Q: What does r²SCAN give for V4Mo3Fe [P4/mmm]?
A: The magnetic moment per atom is 0.00 Bohr magnetons per atom.

Q: What does r²SCAN give for Mn4YP2 [P42/mnm, tetragonal]?
A: The magnetic moment per atom is 0.00 Bohr magnetons per atom.

Q: What does r2SCAN+U give for Cs$_{2}$NpBr$_{5}$Cl [I4mm]?
A: The magnetic moment per atom is 0.00 Bohr magnetons per atom.

Q: What does r²SCAN give for Yb(SeO3)F [P21/c]?
A: The magnetic moment per atom is 0.17 Bohr magnetons per atom.

Task: estimate the r²SCAN result for Fe$_{2}$Ir [C2/m].
Answer: magnetic moment per atom 2.24 Bohr magnetons per atom

Q: What does r²SCAN give for Ti$_{6}$Zn$_{7}$ [R-3m]?
A: The magnetic moment per atom is 0.00 Bohr magnetons per atom.

Q: What does r2SCAN+U give for Na$_{3}$FeSiO$_{4}$(CO$_{3}$) [P2$_{1}$/m]?
A: The magnetic moment per atom is 0.00 Bohr magnetons per atom.

Q: What does r2SCAN+U+rVV10 give for Tl$_{2}$BaMnCl$_{6}$ [P2$_{1}$/c]?
A: The magnetic moment per atom is 0.50 Bohr magnetons per atom.

Task: estimate the r²SCAN result for GdPd$_{2}$Si$_{2}$ [I4/mmm].
Answer: magnetic moment per atom 0.00 Bohr magnetons per atom

Q: What does r²SCAN give for Ti$_{2}$Co$_{3}$Ni [R-3m]?
A: The magnetic moment per atom is 0.47 Bohr magnetons per atom.

Q: What does r2SCAN+U give for RbCaCeBr$_{6}$ [P-31c]?
A: The magnetic moment per atom is 0.11 Bohr magnetons per atom.

Task: estimate the r²SCAN result for CePdSb2 [P4/nmm].
Answer: magnetic moment per atom 0.00 Bohr magnetons per atom

Task: estimate the r²SCAN result for Rb$_{3}$IrO$_{6}$ [P4/mnc].
Answer: magnetic moment per atom 0.00 Bohr magnetons per atom

Q: What does r²SCAN give for K2Na2Eu4Ta2O13 [C2/c]?
A: The magnetic moment per atom is 1.04 Bohr magnetons per atom.

Task: estimate the r²SCAN result for Cu$_{6}$NbO$_{8}$ [I422].
Answer: magnetic moment per atom 0.00 Bohr magnetons per atom

Task: estimate the r²SCAN result for NbCo$_{9}$Al$_{2}$ [P4/mmm].
Answer: magnetic moment per atom 1.16 Bohr magnetons per atom

Q: What does r²SCAN give for Sc$_{2}$MoMn$_{3}$ [C2/m]?
A: The magnetic moment per atom is 0.00 Bohr magnetons per atom.

Task: estimate the r2SCAN+rVV10 result for AcCeNa2Te4 [P2/m, monoclinic].
Answer: magnetic moment per atom 0.00 Bohr magnetons per atom

Q: What does r2SCAN+U+rVV10 give for MnCaLi2Cl8 [P-1, triclinic]?
A: The magnetic moment per atom is 0.25 Bohr magnetons per atom.

Q: What does r²SCAN give for Mn$_{6}$Co$_{5}$Rh [Immm]?
A: The magnetic moment per atom is 2.04 Bohr magnetons per atom.

Task: estimate the r²SCAN result for Rb$_{3}$(O$_{2}$)$_{2}$F [Immm].
Answer: magnetic moment per atom 0.25 Bohr magnetons per atom

Q: What does r2SCAN+rVV10 give for K2Cu2PaTe4 [C2/m]?
A: The magnetic moment per atom is 0.00 Bohr magnetons per atom.

Q: What does r²SCAN give for Ta6VMo5 [Immm]?
A: The magnetic moment per atom is 0.00 Bohr magnetons per atom.

Task: estimate the r2SCAN+U result for Cs5RbZnFeO5 [Cm].
Answer: magnetic moment per atom 0.31 Bohr magnetons per atom

Task: estimate the r²SCAN result for YCr2B6 [Immm].
Answer: magnetic moment per atom 0.00 Bohr magnetons per atom

Task: estimate the r²SCAN result for PuRh3C [Pm-3m].
Answer: magnetic moment per atom 0.98 Bohr magnetons per atom

Q: What does r2SCAN+rVV10 give for Ba6Te5 [C2/m]?
A: The magnetic moment per atom is 0.08 Bohr magnetons per atom.

Task: estimate the r2SCAN+U+rVV10 result for SrMnSn$_{2}$Br$_{8}$ [P2/m].
Answer: magnetic moment per atom 0.00 Bohr magnetons per atom

Q: What does r²SCAN give for Sr$_{5}$Zn$_{2}$Ga [I4/mcm]?
A: The magnetic moment per atom is 0.04 Bohr magnetons per atom.

Task: estimate the r²SCAN result for AgIrAsO$_{6}$ [P-31c].
Answer: magnetic moment per atom 0.00 Bohr magnetons per atom

Task: estimate the r²SCAN result for MnFeS$_{3}$ [P2$_{1}$/m].
Answer: magnetic moment per atom 0.00 Bohr magnetons per atom

Task: estimate the r²SCAN result for Sc$_{4}$NiGa [P2$_{1}$/m].
Answer: magnetic moment per atom 0.00 Bohr magnetons per atom